{"formula": "Sc₂TiSnN", "sg": "P4/mmm, No. 123", "case": "Fe(Sn) defect, 12.5% Fe doping", "xc": "r²SCAN", "remark": "doubtful: the cells may be in different spin or electronic states, so their differences needn't come from the stated change", "unit-cell edge length a [Å]": 4.485, "lattice parameter c [Å]": 4.130, "average of the 12 shortest interatomic distances from the doping site [Å]": 3.019, "change in cell volume per atom [%]": -0.147}
{"formula": "SrNiTeO6", "sg": "P312", "case": "neutral Ar interstitial, 27-atom cell", "xc": "DD-r2SCANH", "calculated largest spacing between adjacent energy levels near the Fermi level [eV]": 3.203, "calculated electronic gap between occupied and empty levels [eV]": 3.203}
{"formula": "(1 0 0) SrLa₄Pt₄ surface", "sg": "I4/m, No. 87", "case": "film thickness 19.1 Å", "xc": "PBEsol", "work function φ [eV]": 3.1}
{"formula": "VSe₂H", "sg": "R3m, No. 160", "xc": "rVV10", "K0 [GPa]": 51}
{"formula": "CoCuAl", "sg": "P3m1, No. 156", "xc": "r²SCAN", "DOS within ~0.4 eV of EF [states/eV per atom]": 0.482, "spin polarization P close to the Fermi level [%]": -27.89, "highest spin magnetic moment among all atomic sites [Bohr magnetons]": 1.515}
{"formula": "(1 0 0) CaMgSi₂P₄ surface", "sg": "I-4, No. 82", "case": "film thickness 9.5 Å", "xc": "PBEsol", "ionization energy [eV]": 5.3}
{"formula": "(1 0 0) Rb₂MnHgCl₆ surface", "sg": "Fm-3m, No. 225", "case": "film thickness 10.8 Å", "xc": "r2SCAN+rVV10", "remark": "not the ground state", "ionization energy [eV]": 5.7}
{"formula": "TaNbRh₆Co₆Al₂", "sg": "Imm2, No. 44", "xc": "SOGGA11", "remark": "doubtful: it includes the strain energy of another functional's geometry", "enthalpy of formation [eV per atom]": -0.3}
{"formula": "monoclinic gallium monotelluride", "case": "2D form, layer number N = 1", "xc": "MACE-MPA-0+D3(BJ) (machine-learned potential)", "cleavage energy Ecl [J/m2]": 0.3}
{"formula": "(11-20) Cd₂Zn₂Se₃Te surface", "sg": "R3m, No. 160", "case": "film thickness 10.5 Å", "xc": "HSE06", "calculated electronic band gap [eV]": 2.1}
{"formula": "(1 1 0) Y₂TeSe surface", "sg": "P4mm, No. 99", "case": "film thickness 11.6 Å", "xc": "PBEsol", "surface energy [J/m2]": 0.5}
{"formula": "CsCl-type LaAg", "sg": "Pm-3m, No. 221", "xc": "PBEsol", "DOS within ~0.2 eV of EF [states/eV per atom]": 1.083, "avg. Fermi velocity vF [10⁵ m/s]": 4.615}